Calculated properties

Calculations on an O atom (bonded to 3 In and 1 Zn; 3.64 Å from the defect) at an O vacancy (charge 0; the missing O was bonded to 3 In and 1 Zn; nearest metals In at 1.7 Å, Zn at 2.0 Å, In at 2.5 Å, In at 2.9 Å and In at 2.9 Å) in amorphous InGaZnO4 of low density (5.53 g/cm³) with r2SCAN (remark: not checked against measurements; a learned potential made the glass; with the core hole its sign may differ) yield an initial-state O 1s binding-energy shift (relative to its element's mean in the defect-free film) of 0.10 eV and an initial-state O 1s binding-energy shift (relative to the same atom without the defect) of -0.15 eV. With r2SCAN, we obtain for an O atom (bonded to 3 Ga; to 1 In and 3 Ga without the defect; 3.47 Å from the defect) at interstitial H (charge +1; as a hydroxyl; nearest metals Ga at 2.3 Å, Ga at 2.4 Å, Ga at 2.5 Å, Ga at 2.8 Å and Ga at 3.4 Å) in amorphous indium-gallium oxide (1:5 In:Ga) (remark: not checked against measurements; a learned potential made the glass; includes a lasting rearrangement of the glass; without the cell's charged background, about 0.2 eV higher per unit of positive charge; with the core hole its sign may differ) an initial-state O 1s binding-energy shift (relative to its element's mean in the defect-free film) of -0.49 eV and an initial-state O 1s binding-energy shift (relative to the same atom without the defect) of -0.15 eV. Calculations on an O atom (bonded to 1 In and 2 Ga; 2.56 Å from the defect) at an O vacancy holding two H (charge 0; as two H on metals; the missing O was bonded to 2 In and 1 Ga; nearest metals Ga at 1.8 Å, In at 2.1 Å, In at 2.4 Å, Ga at 3.4 Å and Zn at 3.5 Å) in amorphous In-Ga-Zn oxide (In:Ga:Zn = 3:1:2) with r2SCAN (remark: not checked against measurements; a learned potential made the glass; with the core hole its sign may differ) yield an initial-state O 1s binding-energy shift (relative to its element's mean in the defect-free film) of 0.49 eV and an initial-state O 1s binding-energy shift (relative to the same atom without the defect) of 0.05 eV. Calculations on an O atom (bonded to 2 In and 2 Zn; 3.16 Å from the defect) at an O vacancy (charge +2; the missing O was bonded to 1 In and 3 Zn; nearest metals Zn at 2.0 Å, Zn at 2.0 Å, Zn at 2.3 Å, In at 2.4 Å and In at 3.3 Å) in amorphous InGaZnO_x (In/Ga/Zn molar ratio 1/1/2) with r2SCAN (remark: not checked against measurements; a learned potential made the glass; includes a lasting rearrangement of the glass; without the cell's charged background, about 0.2 eV higher per unit of positive charge; with the core hole its sign may differ) yield an initial-state O 1s binding-energy shift (relative to its element's mean in the defect-free film) of 0.00 eV and an initial-state O 1s binding-energy shift (relative to the same atom without the defect) of -0.20 eV. With r2SCAN, we obtain for an O atom (bonded to 3 Ga; 3.13 Å from the defect) at an O vacancy holding one H (charge -1; as H on metal; the missing O was bonded to 3 Ga; nearest metals Ga at 1.1 Å, Ga at 1.6 Å, Ga at 2.5 Å, Ga at 3.1 Å and Ga at 3.4 Å) in amorphous Ga2O3 (remark: not checked against measurements; a learned potential made the glass; metals trap two of the electrons, and in HSE06 such forms are almost never as stable as charge +1; without the cell's charged background, about 0.2 eV higher per unit of positive charge; with the core hole its sign may differ) an initial-state O 1s binding-energy shift (relative to its element's mean in the defect-free film) of 0.65 eV and an initial-state O 1s binding-energy shift (relative to the same atom without the defect) of -0.09 eV. Calculations on an O atom (bonded to 1 In, 1 Ga and 1 Zn; 3.62 Å from the defect) at interstitial H (charge -1; as a hydroxyl; nearest metals Zn at 2.3 Å, In at 2.6 Å, In at 2.8 Å, Zn at 2.9 Å and In at 2.9 Å) in amorphous In-Ga-Zn oxide (In:Ga:Zn = 5:1:6) with r2SCAN (remark: not checked against measurements; a learned potential made the glass; it may ionize in a larger cell; metals trap two of the electrons, and in HSE06 such forms are almost never as stable as charge +1; without the cell's charged background, about 0.2 eV higher per unit of positive charge; with the core hole its sign may differ) yield an initial-state O 1s binding-energy shift (relative to its element's mean in the defect-free film) of 0.05 eV and an initial-state O 1s binding-energy shift (relative to the same atom without the defect) of 0.13 eV. With r2SCAN, we obtain for an O atom (bonded to 1 Ga and 3 Zn; 3.85 Å from the defect) at interstitial H (charge +1; as a hydroxyl; nearest metals Zn at 2.3 Å, Zn at 2.4 Å, Ga at 2.5 Å, Zn at 2.5 Å and Zn at 2.6 Å) in amorphous gallium-zinc oxide (1:2 Ga:Zn) (remark: not checked against measurements; a learned potential made the glass; without the cell's charged background, about 0.2 eV higher per unit of positive charge; with the core hole its sign may differ) an initial-state O 1s binding-energy shift (relative to its element's mean in the defect-free film) of 0.02 eV and an initial-state O 1s binding-energy shift (relative to the same atom without the defect) of 0.27 eV. Calculations on an O atom (bonded to 4 In; 3.23 Å from the defect) at interstitial H (charge -1; as H on metal; nearest metals In at 1.9 Å, In at 1.9 Å, Ga at 2.5 Å, Ga at 2.6 Å and In at 3.2 Å) in amorphous indium-gallium oxide (2:1 In:Ga) with r2SCAN (remark: not checked against measurements; a learned potential made the glass; usually not the lowest form at this charge; includes a lasting rearrangement of the glass; without the cell's charged background, about 0.2 eV higher per unit of positive charge; with the core hole its sign may differ) yield an initial-state O 1s binding-energy shift (relative to its element's mean in the defect-free film) of 0.03 eV and an initial-state O 1s binding-energy shift (relative to the same atom without the defect) of -0.02 eV. With r2SCAN, we obtain for an O atom (bonded to 2 In and 2 Zn; 3.11 Å from the defect) at interstitial H (charge -1; as a hydroxyl; nearest metals Zn at 2.4 Å, Zn at 2.4 Å, Zn at 2.6 Å, In at 2.9 Å and In at 3.0 Å) in amorphous InGaZnO_x (In/Ga/Zn molar ratio 2/1/2) (remark: not checked against measurements; a learned potential made the glass; it may ionize in a larger cell; metals trap two of the electrons, and in HSE06 such forms are almost never as stable as charge +1; includes a lasting rearrangement of the glass; without the cell's charged background, about 0.2 eV higher per unit of positive charge; with the core hole its sign may differ) an initial-state O 1s binding-energy shift (relative to its element's mean in the defect-free film) of -0.03 eV and an initial-state O 1s binding-energy shift (relative to the same atom without the defect) of -0.07 eV. With r2SCAN, we obtain for an O atom (bonded to 1 In, 2 Ga and 1 Zn; 3.66 Å from the defect) at interstitial H (charge +1; as a hydroxyl; nearest metals Ga at 2.4 Å, Zn at 2.5 Å, Zn at 2.8 Å, Zn at 2.9 Å and Zn at 2.9 Å) in amorphous In-Ga-Zn oxide (In:Ga:Zn = 1:3:2) (remark: not checked against measurements; a learned potential made the glass; without the cell's charged background, about 0.2 eV higher per unit of positive charge; with the core hole its sign may differ) an initial-state O 1s binding-energy shift (relative to its element's mean in the defect-free film) of 0.60 eV and an initial-state O 1s binding-energy shift (relative to the same atom without the defect) of 0.13 eV. Calculations on an O atom (bonded to 3 Ga; 3.30 Å from the defect) at an O vacancy holding one H (charge -1; as H on metal; the missing O was bonded to 1 Ga and 2 Zn; nearest metals Zn at 1.6 Å, Ga at 1.6 Å, Zn at 2.2 Å, Zn at 2.6 Å and In at 3.3 Å) in amorphous In-Ga-Zn oxide (In:Ga:Zn = 2:1:1) with r2SCAN (remark: not checked against measurements; a learned potential made the glass; the structure isn't a minimum in HSE06; it may ionize in a larger cell; metals trap two of the electrons, and in HSE06 such forms are almost never as stable as charge +1; without the cell's charged background, about 0.2 eV higher per unit of positive charge; with the core hole its sign may differ) yield an initial-state O 1s binding-energy shift (relative to its element's mean in the defect-free film) of 0.29 eV and an initial-state O 1s binding-energy shift (relative to the same atom without the defect) of -0.10 eV. With r2SCAN, we obtain for an O atom (bonded to 2 Ga and 1 Zn; 2.91 Å from the defect) at an O vacancy holding one H (charge -1; as H on metal; the missing O was bonded to 2 Ga and 1 Zn; nearest metals Ga at 1.9 Å, Zn at 1.9 Å, Ga at 2.4 Å, Zn at 3.2 Å and Ga at 3.3 Å) in amorphous gallium-zinc oxide (1:1 Ga:Zn) (remark: not checked against measurements; a learned potential made the glass; metals trap two of the electrons, and in HSE06 such forms are almost never as stable as charge +1; without the cell's charged background, about 0.2 eV higher per unit of positive charge; with the core hole its sign may differ) an initial-state O 1s binding-energy shift (relative to its element's mean in the defect-free film) of -0.39 eV and an initial-state O 1s binding-energy shift (relative to the same atom without the defect) of -0.12 eV.